1. electron-impact fragmentation of Ru(CO)4(NH3) gas into the anion Ru(CO)4⁻ and the cation NH3⁺: PBE0-D3(BJ)//ωB97X-D3(BJ) (remark: not checked against measurements) thermodynamic energy threshold E_thr at 0 K 9.00 eV
2. decomposition of surface-bound Rh(CH2CHCH2)2 to surface-bound Rh(CH2CHCH2)(CH2CHCH) and hydrogen adatom on Rh(211): r2SCAN+rVV10//rev-vdW-DF2 (remark: the same calculation in rev-vdW-DF2 missed its lab check; the slab's lower magnetic state isn't used) activation barrier relative to the adsorbed reactant 0.59 eV